Simulation summary

r2SCAN predicts that TbRb3F6 (space group No. 139) has a density ρ of 3.70 g/cm3 and an energy relative to competing phases of 124 meV atom⁻¹.
r2SCAN+rVV10 gives ZnLiGe2N4 (space group No. 82) a density ρ of 5.10 g/cm3, an energy relative to competing phases of 206 meV atom⁻¹, a cohesion energy of 4.07 eV atom⁻¹ and a D(E_F) of 0.33 per eV per atom.
vdW-DF-cx gives SnLa2Te7 (space group No. 65) a density ρ of 6.76 g/cm3, an energy relative to competing phases of 26 meV atom⁻¹ and a D(E_F) of 0.33 per eV per atom.
r2SCAN+rVV10 gives TlMgSb (space group No. 129) a density ρ of 6.68 g/cm3, an energy relative to competing phases of 16 meV atom⁻¹ and a cohesion energy of 2.61 eV atom⁻¹.
r2SCAN+U gives CuRb3O2 (space group No. 92) a density ρ of 4.17 g/cm3 and an energy relative to competing phases of 8 meV atom⁻¹.
PBEsol predicts that VTiC2 (space group No. 59) has a density ρ of 5.50 g/cm3, an energy relative to competing phases of 32 meV atom⁻¹ and a D(E_F) of 0.42 per eV per atom.
r2SCAN+rVV10 gives ordered InTe0.5Se0.5 (space group No. 160) a density ρ of 5.56 g/cm3, an energy relative to competing phases of 19 meV atom⁻¹ and a cohesion energy of 3.15 eV atom⁻¹.
PBEsol predicts that IrMnSi3 (space group No. 60) has a density ρ of 8.47 g/cm3 and an energy relative to competing phases of 9 meV atom⁻¹.
PBEsol gives BiP (space group No. 12) a density ρ of 7.12 g/cm3, an energy relative to competing phases of 74 meV atom⁻¹ and a D(E_F) of 0.29 per eV per atom.
r2SCAN gives PtAu3 (space group I4/mmm) a density ρ of 19.30 g/cm3, an energy relative to competing phases of 28 meV atom⁻¹, a cohesion energy of 3.96 eV atom⁻¹ and a D(E_F) of 0.28 per eV per atom.
r2SCAN predicts that MgZnBr4 (space group P2/m) has a density ρ of 4.16 g/cm3 and an energy relative to competing phases of 37 meV atom⁻¹.
r2SCAN predicts that Sr2C3 (space group No. 220) has a density ρ of 3.86 g/cm3, an energy relative to competing phases of 77 meV atom⁻¹, a cohesion energy of 5.38 eV atom⁻¹ and a D(E_F) of 0.28 per eV per atom.
HSE06+D3 gives Cu3SbTe2Br2 (space group No. 51) a density ρ of 6.02 g/cm3 and an energy relative to competing phases of 200 meV atom⁻¹.
r2SCAN predicts that Ti9Co2MgI6 (space group No. 25) has a density ρ of 4.51 g/cm3, an energy relative to competing phases of 77 meV atom⁻¹, a cohesion energy of 3.91 eV atom⁻¹ and a D(E_F) of 0.24 per eV per atom.
r2SCAN+U predicts that NaMoO2 (space group P63mc) has a density ρ of 5.29 g/cm3 and an energy relative to competing phases of 41 meV atom⁻¹.
r2SCAN+D4 gives MoW6 (space group No. 166) a density ρ of 18.00 g/cm3, an energy relative to competing phases of 2 meV atom⁻¹ and a D(E_F) of 0.40 per eV per atom.
r2SCAN+rVV10 gives GaTlTe2 (space group No. 140) a density ρ of 7.18 g/cm3, an energy relative to competing phases of -75 meV atom⁻¹ and a cohesion energy of 3.04 eV atom⁻¹.
r2SCAN gives Nd3ON2 (space group Immm) a density ρ of 7.91 g/cm3, an energy relative to competing phases of -4 meV atom⁻¹ and a D(E_F) of 0.19 per eV per atom.
r2SCAN gives CaC2 (space group No. 63) a density ρ of 2.77 g/cm3, an energy relative to competing phases of 152 meV atom⁻¹, a cohesion energy of 5.85 eV atom⁻¹ and a D(E_F) of 0.19 per eV per atom. Experimentally, CaC2 (I4/mmm) has a density of 2.22 g/cm³ (specific gravity).
r2SCAN predicts that GaY3N2 (space group No. 194) has a density ρ of 5.59 g/cm3, an energy relative to competing phases of 117 meV atom⁻¹, a cohesion energy of 5.57 eV atom⁻¹ and a D(E_F) of 0.33 per eV per atom.
r2SCAN predicts that AlOs3Sc2 (space group No. 194) has a density ρ of 11.55 g/cm3, an energy relative to competing phases of 37 meV atom⁻¹, a cohesion energy of 6.49 eV atom⁻¹ and a D(E_F) of 0.87 per eV per atom.
PBEsol predicts that NbRuB2 (space group Pmc21) has a density ρ of 8.62 g/cm3, an energy relative to competing phases of 109 meV atom⁻¹ and a D(E_F) of 0.52 per eV per atom.
r2SCAN predicts that MnNdB4 (space group No. 55) has a density ρ of 6.40 g/cm3, an energy relative to competing phases of 36 meV atom⁻¹ and a D(E_F) of 0.26 per eV per atom.
r2SCAN predicts that SmN (space group No. 186) has a density ρ of 7.25 g/cm3 and an energy relative to competing phases of 81 meV atom⁻¹. Experiment gives SmN (phase not stated) a density of 8.5 g/cm³ (theoretical density, cubic).
r2SCAN+rVV10 predicts that Ge7P16Se7 (space group No. 6) has a density ρ of 3.91 g/cm3, an energy relative to competing phases of 35 meV atom⁻¹ and a cohesion energy of 3.55 eV atom⁻¹.
r2SCAN predicts that Al2H3F3 (space group No. 155) has a density ρ of 2.43 g/cm3, an energy relative to competing phases of 37 meV atom⁻¹ and a cohesion energy of 4.04 eV atom⁻¹.
r2SCAN gives BaSiI (space group No. 121) a density ρ of 4.02 g/cm3 and a cohesion energy of 3.88 eV atom⁻¹.
r2SCAN gives SnNaKSi3As6 (space group No. 2) a density ρ of 3.83 g/cm3, an energy relative to competing phases of 8 meV atom⁻¹ and a cohesion energy of 3.34 eV atom⁻¹.
r2SCAN+rVV10 gives Ta5BiO (space group P4/mmm) a density ρ of 15.61 g/cm3, an energy relative to competing phases of 425 meV atom⁻¹, a cohesion energy of 6.94 eV atom⁻¹ and a D(E_F) of 0.64 per eV per atom.
r2SCAN gives Re6OsIr (space group P-3m1) a density ρ of 21.48 g/cm3, an energy relative to competing phases of 6 meV atom⁻¹, a cohesion energy of 7.71 eV atom⁻¹ and a D(E_F) of 0.65 per eV per atom.
r2SCAN gives Se8S (space group No. 5) a density ρ of 4.20 g/cm3 and an energy relative to competing phases of 15 meV atom⁻¹.
r2SCAN predicts that InHg2Er (space group No. 225) has a density ρ of 12.23 g/cm3 and a D(E_F) of 0.217 per eV per atom.